Calculations on Ru(0001) with adsorbed CH₃C(CH₃)O with rev-vdW-DF2 yield a ΔZPE_ads of 0 eV, a q_ads (Bader) of -0.57 e, an adsorption-induced work function shift Δφ for a surface area of 1.02 nm² per adsorbate of -0.51 eV and a highest adsorbate normal-mode frequency (harmonic approximation) of 3017 cm-1.
With transition-state theory on rev-vdW-DF2//r2SCAN+rVV10, we obtain for bis(cyclopentadienyl)ruthenium adsorbed on a full inhibitor layer of 3-hexyne (bound by hexyne → C6H9* + ½ H2; 2.8 per nm²) on clean TiN(100) (1.78 nm² periodic slab model) (remark: not checked against measurements; its electronic state is in doubt; with estimated vibrations) a kB T² d ln k_des/dT for molecular desorption at 250 °C of 0.44 eV, a log10 of the first-order rate constant for molecular desorption in s⁻¹ at 150 °C of 11.0, a log10 of the first-order rate constant for molecular desorption in s⁻¹ at 250 °C of 12.1 and a log10 of the first-order rate constant for molecular desorption in s⁻¹ at 350 °C of 12.7.
Calculations on the reaction O-H* + (O)2AlMe* → (O)3Al* + CH4 (later ligand exchange; following O-H* + AlMe3 → O-AlMe2* + CH4 and then O-H* + O-AlMe2* → (O)2AlMe* + CH4; the grafted Al is bonded to one Al, two O and one OH of the surface) on hydroxylated α-Al2O3(0001), with 15.3 bridging OH per nm² (1.37 nm² cell) with r2SCAN+rVV10 yield a zero-point correction to the activation barrier of -0.10 eV and a zero-point energy correction to the reaction energy to the separated products of -0.05 eV.
With DFT (r2SCAN), we obtain for a C interstitial defect in copper (Cu) (space group Fm3̄m, cubic) (periodic simulation cell of 108 sites) a C Bader charge of -0.93 e, a shortest carbon-copper distance of 1.91 Å, a C coordination number (CN) of 6, a defect relaxation volume of 9.6 Å3 and an isotropic part of the elastic dipole tensor of 9.8 eV.
With DFT (LDA), we obtain for rutile TiO2 with 3 Ge for Ti in 8 formula units (one quasi-random cell, stress-free, space group C2/m, the ideal rutile cell's axes a ≤ b, single domain at 0 K and fixed strain) (remark: the same calculation in r2SCAN+rVV10 missed its lab check; undoped rutile TiO2 comes out much too soft) a dielectric constant along b between fields of ±1 MV/cm of 53.4, an induced polarization ΔP along b at E = 1 MV/cm of 4.64 μC/cm2 and an energy storage density at 1 MV/cm along b of 2.31 J/cm³.
Calculations on a Hf atom (in C11H13Hf; bonded to 11 C, and to O of the surface) of the adsorbed product of the step O-H* + HfCp2Me2 → O-Hf(C5H5)2Me* + CH4 on hydroxylated (1̄11) surface of monoclinic HfO₂ with 2.3 terminal and 2.3 bridging OH groups per nm² (surface coverage 0.76 nm⁻²) with HSE06 ΔSCF on r2SCAN+rVV10 geometries (remark: its lab check passed, but had no case like this; the product may have lower forms; less sure for a transition metal in a compound) yield a binding energy offset of the hafnium 4f7/2 photoemission peak from the substrate's own peak of -0.77 eV.
Calculations on Ta₃AlC₂ MAX phase with RPBE + Boltzmann transport (remark: the same calculation in r2SCAN missed its lab check) yield a ρph along the a axis at 673 K of 66.5 μΩ cm, a phonon-limited electrical resistivity along c at 673 K of 101 μΩ cm and a ρph,avg at 673 K (average over directions) of 75.1 μΩ cm.
With rev-vdW-DF2, we obtain for CH₃CH(a) → CH₂CH(a) + H(a) on the Si-terminated (111) face of NiSi₂ (remark: this method missed its lab check) an ETS − EIS, with the adsorbed reactant as initial state of 0.62 eV.
With DD-PBE0 on HSE06 geometries, we obtain for a vacancy of As next to interstitial H in zinc-blende GaAs (space group F-43m) (charge +1, spin 1/2, about Cs symmetry, nucleus: As with 4 Ga at 2.45 Å, 6.22 Å from the atom with the most spin) (remark: this charge is never the stable one; the isotropic part lacks core polarization) a ⁷⁵As isotropic hyperfine coupling constant a_iso of 53.7 MHz and an axial component T of the As-75 hyperfine tensor (A∥ = a_iso + 2T) of 5.25 MHz.
With optB88-vdW//rev-vdW-DF2, we obtain for CH₃CHOH on Mo(110) with 1.8 preadsorbed CH₂CHCHCH₂ per nm² (periodic surface cell of 1.12 square nanometres) (remark: the same calculation in rev-vdW-DF2 missed its lab check on clean surfaces) a ΔE_form with CH₄, H₂O and H₂ gases as the energy reference of 1.15 eV and a ΔΔE_ads vs. clean surface (positive = weaker binding) of 0.18 eV.
With transition-state theory on r2SCAN+rVV10 with RPBE's prefactor, we obtain for a single Mo adatom on Co(0001) with Mg in a quarter of its top layer (remark: not checked against measurements; the adatom is metastable, as it's lower once it enters or rearranges the surface; the added element's arrangement is assumed; the prefactor is assumed, and may be tenfold off) a per-path rate constant for adatom exchange with a surface atom at 25 °C of 0.0029 s⁻¹, a per-path rate constant for adatom exchange with a surface atom at 100 °C of 3.4 s⁻¹, a per-path rate constant for adatom exchange with a surface atom at 250 °C of 11000 s⁻¹ and a per-path rate constant for adatom exchange with a surface atom at 400 °C of 930000 s⁻¹.
Calculations on the reaction [S]* + Ta(NMe2)5 → NMe2* + [S]Ta(NMe2)4* (Ta(NMe2)5 = pentakis(dimethylamido)tantalum) at a full inhibitor layer of butanethiol (bound by BuSH → C4H9* + S* + ½ H2; 2.7 per nm²), less one molecule per cell, on bare W(110) slab (1.48 nm² supercell, gas pressure 10 Pa) with transition-state theory on optB88-vdW//r2SCAN+rVV10 (remark: not checked against measurements; from a constrained structure, not a true saddle; the product can fall back, so it assumes a further step that takes 1 s; the separated products may be too high; with estimated vibrations) yield a log10 of net reaction events per site per second at 150 °C, disregarding competing reactions of -11.7, a log10 of net reaction events per site per second at 250 °C, disregarding competing reactions of -12.5 and a log10 of net reaction events per site per second at 350 °C, disregarding competing reactions of -13.4.
Calculations on gaseous HNCO (name: isocyanic acid) with binary-encounter-Bethe (BEB) theory on Hartree-Fock orbitals with an ωB97M-V threshold (remark: not checked against measurements) yield an electron kinetic energy at the ionisation cross-section peak (E_peak) of 94 eV.
With r2SCAN + T-matrix and Boltzmann transport, we obtain for P on B's site in BN (space group F-43m) (charge +1, 1 unpaired electron, no free-carrier scattering, 1e20 defects/cm³) (remark: this method missed its lab check on dopants that give free carriers; leaves out scattering by the defect's spin or reorientation) an average inverse relaxation time for phonon-defect scattering at 3 THz (mass term only) of 0.062 ns⁻¹, an average inverse relaxation time for phonon-defect scattering at 4 THz (mass term only) of 0.21 ns⁻¹, an average inverse relaxation time for phonon-defect scattering at 6 THz (mass term only) of 1.4 ns⁻¹, an average inverse relaxation time for phonon-defect scattering at 8 THz (mass term only) of 6.9 ns⁻¹, an average inverse relaxation time for phonon-defect scattering at 12 THz (mass term only) of 110 ns⁻¹ and an average inverse relaxation time for phonon-defect scattering at 16 THz (mass term only) of 84 ns⁻¹.
Calculations on an isolated pair of neutral Kr and Ta atoms (lowest electronic state found, relative to the separate atoms) with scalar-relativistic LDA (remark: not checked against measurements; lacks spin-orbit coupling, which matters here) yield an interatomic potential at 1.8 Å of 7.793 eV, an interatomic potential at 2 Å of 3.099 eV, an interatomic potential at 2.2 Å of 1.085 eV, an interatomic potential at 2.4 Å of 0.287 eV, an interatomic potential at 2.6 Å of -0.001 eV and an interatomic potential at 2.8 Å of -0.098 eV.
With PBEsol on r2SCAN+rVV10 geometries, we obtain for an antipolar Pbca Hf₀.₅Zr₀.₅O₂ (100) slab in vacuum (6 cation layers) (uncapped, strained -1.5% along both in-plane axes, Hf and Zr each occupying every other cation plane, face indexed on a 10.0 × 5.2 × 5.1 Å lattice) (remark: not checked against measurements) a surface energy (mean of both faces, relative to the equally strained crystal) of 1.95 J m⁻², an energy difference ΔE relative to the undeformed monoclinic (P21/c) bulk crystal of 579.1 meV per cation, a ΔE_bulk of the parent crystal at the same strain vs. the strain-free m-phase (P21/c) of 57.7 meV per cation and an absolute difference in E_vac between the top and bottom surfaces of 0.34 eV.
Calculations on tricarbonyl(cycloheptatriene)molybdenum adsorbed on a full inhibitor layer of acetylacetone (enol) (bound by Hacac + NH2* → C5H7O2* + NH3; 3.4 per nm²), less one molecule per cell, on amorphous Si3N4 with 4.3 NH2 and 4.3 NH per nm² (1.16 nm² cell, gas at 10 Pa) with transition-state theory on r2SCAN+rVV10 (remark: not checked against measurements; one patch of a glass that a learned potential made; the slab has a lower form; with estimated vibrations) yield a log10 θeq of the intact molecule at 250 °C, neglecting reactions of -7.2.
Calculations on the reaction AsH3(g) + Cl* → AsH2* + HCl(g) (exchange with a surface group; the two bonds swap partners) at a surface Si atom on Si(001)-2×1 with Cl termination (computational cell spanning 2.36 nm^2) with r2SCAN+rVV10 yield a ZPVE correction to ΔE‡ referenced to the adsorbed reactants of -0.03 eV, a vibrational zero-point contribution to the saddle-point energy relative to the reactants at infinite separation of -0.01 eV, a vibrational zero-point contribution to the adsorption energy ΔE_ads in the pre-reaction complex of 0.02 eV and a zero-point vibrational energy (ZPVE) correction to the energy of reaction, from separated reactants to separated products of -0.01 eV.
Calculations on Sc₂BC₂ (space group I4/mmm, tetragonal) (r2SCAN-optimized geometry) with r2SCAN + Boltzmann transport with a constant mean free path (remark: not checked against measurements) yield a three-axis average of the transverse orbital MR at a field-mean free path product of 100 T nm of 0.71 %, a three-axis average of the transverse orbital MR at a field-mean free path product of 1000 T nm of 16 %, an orbital LMR at B × MFP = 100 T nm (mean of three axes) of 0.31 % and an orbital LMR at B × MFP = 1000 T nm (mean of three axes) of 9.0 %.
With r2SCAN+rVV10, we obtain for the reaction Si-O + HF → Si-F + H-O of one molecule with one Si-O bond in amorphous SiO2 of low density (at one 1.63 Å bond picked for a low product, with the attacked Si bonded to 4 O, and the leaving O to 2 Si at an angle of 160° to the bond) (remark: not checked against measurements; the glass is a bond-switching model) an E(pre-reaction complex) − E(empty glass) − E(free molecule) of -0.45 eV.
Calculations on the gas-phase reaction MoF(OH)4 → MoF(OH)3 + OH with ωB97M-V//PBE0-D3(BJ) (remark: not checked against measurements) yield a bond dissociation energy at 298 K (as an enthalpy) of 330.4 kJ/mol, a Gibbs free energy of reaction at 298 K and 1 bar of 283 kJ/mol, a Gibbs free energy of reaction at 500 K and 1 bar of 251 kJ/mol and a Gibbs free energy of reaction at 700 K and 1 bar of 220 kJ/mol.
With detailed balance with unit sticking on optB88-vdW//rev-vdW-DF2, we obtain for Ir(111) with adsorbed SiHF₃ (remark: the same calculation in rev-vdW-DF2 missed its lab check on binding energies) a log10(k_des/s⁻¹) at 200 °C of 12.5, a log10(k_des/s⁻¹) at 300 °C of 12.8 and a log10(k_des/s⁻¹) at 400 °C of 13.0.
With r2SCAN+rVV10, we obtain for the reaction Si-O + NH3 → Si-NH2 + H-O of one molecule with one Si-O bond in phosphosilicate glass (P/Si molar ratio 0.125, simulated as Si₃₂P₄O₇₄) (at one 1.65 Å bond picked for a low transition state, with the attacked Si bonded to 4 O, and the leaving O to 1 P and 1 Si at an angle of 153° to the bond, at the transition state) (remark: the glass is a bond-switching model; the highest of 2 saddles) an attacked-Si Bader charge of 3.23 e, a net Bader charge on the departing O of -1.43 e, a net Bader charge on the reacting molecule's N of -1.68 e and a Bader charge of the transferred hydrogen of 0.66 e.
Calculations on the initial uptake of dicarbonyl(methylcyclopentadienyl)(nitrosyl)molybdenum with no inhibitor on clean (0001) surface of ruthenium in comparison with amorphous SiO₂ bearing 4.1 OH per square nanometer (partial pressure of the precursor: 10 Pa) with transition-state theory on rev-vdW-DF2//r2SCAN+rVV10 (no better than guessing on published processes) (remark: this method missed its lab check on sticking probabilities; first steps on ideal surfaces, not a film's selectivity; one patch of a glass that a learned potential made; the slab has a lower form; this approach missed its lab check on selectivity; uptake on Ru(0001) may be too high) yield a lg of the substrate-to-substrate uptake rate ratio, Ru(0001) divided by SiO₂, T = 150 °C of 15.3, a lg of the substrate-to-substrate uptake rate ratio, Ru(0001) divided by SiO₂, T = 250 °C of 13.4 and a lg of the substrate-to-substrate uptake rate ratio, Ru(0001) divided by SiO₂, T = 350 °C of 12.0.
Calculations on molybdenum disilicide (MoSi₂) (space group I4/mmm, tetragonal) (C11b crystal, shear plane (001), shear direction [110], cell otherwise free to relax) with DFT (r2SCAN) yield a length of the most stretched Si–Si bond at 0% shear strain of 2.628 Å, a length of the most stretched Si–Si bond at 1.4% shear strain of 2.648 Å, a length of the most stretched Si–Si bond at 3.5% shear strain of 2.680 Å, a length of the most stretched Si–Si bond at 7% shear strain of 2.735 Å, a length of the most stretched Si–Si bond at 10.5% shear strain of 2.795 Å and a length of the most stretched Si–Si bond at 14% shear strain of 2.858 Å.
With ωB97M-V/SMD//B3LYP-D4 with 12 explicit outer waters and a learned potential's vibrations, we obtain for the aqueous conversion of [Bi(SO4)(H2O)6]⁺ (capped trigonal prismatic, singlet, ligand bound by 1 sulfuryl O) to [Bi(SO4)(H2O)7]⁺ (dodecahedral, singlet, ligand bound by 1 sulfuryl O) (balanced by liquid water; ligand, in any protonation state: sulfate) (remark: not checked against measurements; unsure by about 10 kJ/mol) a change in standard Gibbs free energy at 25 °C of 1.0 kJ/mol.
Calculations on the gas-phase dissociative electron attachment e⁻ + MoCp2Br → MoCp2⁻ + Br with r2SCAN-D4//ωB97X-D3(BJ) (remark: not checked against measurements) yield a thermochemical threshold Eth(0 K) of 2.52 eV.
Calculations on the gas-phase reaction InH2(NHMe) → InH2 + NHMe with a collision-limit estimate on CCSD(T)//PBE0-D3(BJ) (remark: not checked against measurements) yield a maximum possible log10 k∞ at 200 °C, k∞ in s⁻¹ of -14.4, a maximum possible log10 k∞ at 300 °C, k∞ in s⁻¹ of -8.7 and a maximum possible log10 k∞ at 400 °C, k∞ in s⁻¹ of -4.8.
With HISS, we obtain for interstitial O in non-crystalline Ga₂O₃ (site optimized at q = 0 to a peroxide unit, with Ga neighbors 1.95 and 1.97 Å from one O and 1.91 and 2.03 Å from the other) (remark: a learned potential made the glass; not checked against measurements, and a related check on crystals missed; a single hole may be bound too weakly; one site in one model) an effective U of the defect of -0.70 eV.
Calculations on the oxidation of the Ge–Si bond in the SiGe cluster model GeF₃-SiH₃ by H₂O₂ in aqueous solution (1 M etchant, +3 explicit H2O, multi-step oxidation) with r2SCAN-D4/SMD//B3LYP-D4 (remark: this method missed its lab check; another path, with a much lower barrier, may be taken instead; ωB97M-V's barriers for Ge and SiGe are far above those from measured etch rates) yield a Gibbs energy of activation at 25 °C taken as the largest increase from the reactants or any preceding minimum of 28.3 kJ/mol and a per-bond log10 TST rate (rate in s⁻¹) for 1 M etchant at T = 25 °C of 7.8.
With harmonic transition-state theory on RPBE//rev-vdW-DF2, we obtain for (CH₃)₃CNH(a) → (CH₃)₃CN(a) + H(a) on the Si-terminated (110) face of Mo₅Si₃ a log10 k_fwd (s⁻¹) at 200 °C of 0.1, a log10 k_fwd (s⁻¹) at 300 °C of 2.4, a log10 k_fwd (s⁻¹) at 400 °C of 4.0 and a log10 of the reverse rate coefficient in s⁻¹ per surface site at 300 °C, for unit coverages of the reacting species of 0.6.
With PBEsol on rescaled r2SCAN geometries, we obtain for a freestanding 0.7-nm-thick (110)-oriented thin film of tantalum metal (Ta) (space group Im3̄m, cubic) (3 atomic layers thick, top surface covered by an ordered chlorine overlayer at 6.5 atoms nm⁻², T = 300 K, current ∥ [001]) (remark: not checked against measurements) a width-normalized ballistic conductance of 11.8 G₀/nm, a ballistic conductance per unit cross-sectional area of 1.32 ×10¹⁵ S/m², a Sharvin conductance per unit area relative to the bulk value of 0.712, a conductivity relative to bulk at the same constant relaxation time of 0.605 and a ballistic conductance normalized to the clean-film value in the same crystallographic direction of 0.690.